[r2SCAN with HSE06 band edges] ZrSi/Ga2AsSb (001) metal-semiconductor junction (remark: this method failed a lab check: a barrier's change between two contacts on one III–V crystal; this method failed a lab check: a barrier's change between two nitrides or other such compounds on Si or Ge): Schottky barrier height for electrons = 0.09 eV, Schottky barrier height for holes = 0.32 eV
[r2SCAN with HSE06 band edges] Lu3Si5/N-terminated diamond (001) metal-semiconductor junction (remark: this method failed its lab check): Schottky barrier height for electrons = 3.07 eV, Schottky barrier height for holes = 2.23 eV